Task: estimate the ωB97M-V//ωB97X-D3(BJ) result for the gas-phase dissociation Ru(chd)(CO)3⁺ → Ru(chd)(CO)2 + CO⁺ (chd: 1,3-cyclohexadiene) (remark: not checked against measurements).
Answer: reaction energy for dissociation at 0 K 8.47 eV

Task: estimate the ωB97M-V//ωB97X-D3(BJ) result for the gas-phase dissociation SiMe3Br⁺ → SiMe3 + Br⁺ (remark: not checked against measurements).
Answer: reaction energy for dissociation at 0 K 6.34 eV

Task: estimate the ωB97M-V//ωB97X-D3(BJ) result for the gas-phase dissociation CF3OCHF2⁻ (in loosely held pieces) → CF3OCF2⁻ + H (parent molecule: difluoromethyl trifluoromethyl ether) (remark: not checked against measurements).
Answer: reaction energy for dissociation at 0 K 2.59 eV

Q: What does ωB97M-V//ωB97X-D3(BJ) give for the separation of the isolated, weakly bound cluster anion CHF2CF2CHF2⁻ into CHF2CF2CHF and F⁻ (parent molecule: 1,1,2,2,3,3-hexafluoropropane) (remark: not checked against measurements; the ion is at best metastable)?
A: The reaction energy for dissociation at 0 K is 1.59 eV.

Task: estimate the ωB97M-V//ωB97X-D3(BJ) result for the breakup of free Pd(CO)3⁺ into the CO⁺ fragment ion and its neutral partner Pd(CO)2 (remark: not checked against measurements).
Answer: reaction energy for dissociation at 0 K 6.71 eV

Task: estimate the ωB97M-V//ωB97X-D3(BJ) result for the gas-phase dissociation CH2FCH=CH2⁺ → CHFCHCH2 + H⁺ (parent molecule: 3-fluoropropene) (remark: not checked against measurements).
Answer: reaction energy for dissociation at 0 K 7.19 eV

Task: estimate the ωB97M-V//ωB97X-D3(BJ) result for the gas-phase dissociation MoPhF5⁻ → MoF5⁻ + Ph (remark: not checked against measurements).
Answer: reaction energy for dissociation at 0 K 1.94 eV

Q: What does ωB97M-V//ωB97X-D3(BJ) give for the gas-phase dissociation Si(NMe2)4⁺ → Si(NMe2)3 + NMe2⁺ (remark: not checked against measurements; a ground state's spin is unsure; the ion is taken intact, though it has a lower isomer)?
A: The reaction energy for dissociation at 0 K is 5.85 eV.

Q: What does ωB97M-V//ωB97X-D3(BJ) give for the gas-phase dissociation InMe3(NCMe)⁻ → InMe2(NCMe) + CH3⁻ (NCMe: acetonitrile) (remark: not checked against measurements)?
A: The reaction energy for dissociation at 0 K is 2.90 eV.

Task: estimate the ωB97M-V//ωB97X-D3(BJ) result for the gas-phase release of a singly charged fluorine cation from CoHF⁺ to form CoH (remark: not checked against measurements; spin-contaminated).
Answer: reaction energy for dissociation at 0 K 11.83 eV

Task: estimate the ωB97M-V//ωB97X-D3(BJ) result for gas-phase elimination of an atomic hydrogen anion from RuHF2⁻ to leave RuF2 (remark: not checked against measurements).
Answer: reaction energy for dissociation at 0 K 3.57 eV

Task: estimate the ωB97M-V//ωB97X-D3(BJ) result for the breakup of free RuBr2(CO)2⁺ into the CO⁺ fragment ion and its neutral partner RuBr2(CO) (remark: not checked against measurements; a ground state's spin is unsure).
Answer: reaction energy for dissociation at 0 K 6.61 eV

Q: What does ωB97M-V//ωB97X-D3(BJ) give for the gas-phase dissociation IrO(OH)⁻ → IrO⁻ + OH (remark: not checked against measurements)?
A: The reaction energy for dissociation at 0 K is 4.45 eV.

Q: What does ωB97M-V//ωB97X-D3(BJ) give for the gas-phase dissociation SiCpF2⁻ (rearranged) → SiF2 + Cp⁻ (remark: not checked against measurements)?
A: The reaction energy for dissociation at 0 K is 1.40 eV.

Q: What does ωB97M-V//ωB97X-D3(BJ) give for the breakup of free C2F3Br⁺ into the CF2⁺ fragment ion and its neutral partner CFBr (parent molecule: bromotrifluoroethylene) (remark: not checked against measurements)?
A: The reaction energy for dissociation at 0 K is 5.50 eV.

Q: What does ωB97M-V//ωB97X-D3(BJ) give for the gas-phase dissociation SnMe3(tBu)⁺ → SnMe3⁺ + tBu (remark: not checked against measurements)?
A: The reaction energy for dissociation at 0 K is 1.32 eV.

Q: What does ωB97M-V//ωB97X-D3(BJ) give for the gas-phase dissociation MoCl5(AsH3)⁻ → MoCl4(AsH3) + Cl⁻ (remark: not checked against measurements; far from the other functionals)?
A: The reaction energy for dissociation at 0 K is 2.23 eV.

Task: estimate the ωB97M-V//ωB97X-D3(BJ) result for the gas-phase dissociation ZrCp2Cl⁻ → ZrCpCl + Cp⁻ (remark: not checked against measurements; a ground state's spin is unsure).
Answer: reaction energy for dissociation at 0 K 3.26 eV

Q: What does ωB97M-V//ωB97X-D3(BJ) give for Cl loss from GaCl2(OH2)⁺ to give GaCl(OH2)⁺ in the gas phase (remark: not checked against measurements)?
A: The reaction energy for dissociation at 0 K is 3.96 eV.

Q: What does ωB97M-V//ωB97X-D3(BJ) give for bond cleavage in gaseous SnH2Br⁻ yielding SnH2⁻ and a neutral Br atom (remark: not checked against measurements)?
A: The reaction energy for dissociation at 0 K is 3.71 eV.

Task: estimate the ωB97M-V//ωB97X-D3(BJ) result for the gas-phase dissociation Ir(allyl)(CO)3⁻ (rearranged) → Ir(CO)3 + allyl⁻ (remark: not checked against measurements).
Answer: reaction energy for dissociation at 0 K 3.07 eV

Q: What does ωB97M-V//ωB97X-D3(BJ) give for the gas-phase dissociation Ga(EtCp)⁺ → Ga⁺ + EtCp (remark: not checked against measurements)?
A: The reaction energy for dissociation at 0 K is 1.63 eV.

Q: What does ωB97M-V//ωB97X-D3(BJ) give for the gas-phase dissociation InH3(CO)⁺ (in loosely held pieces) → InH2(CO) + H⁺ (remark: not checked against measurements)?
A: The reaction energy for dissociation at 0 K is 7.21 eV.

Task: estimate the ωB97M-V//ωB97X-D3(BJ) result for the gas-phase dissociation ZnCl2(PMe3)⁺ (in loosely held pieces) → ZnCl(PMe3)⁺ + Cl (remark: not checked against measurements).
Answer: reaction energy for dissociation at 0 K 1.46 eV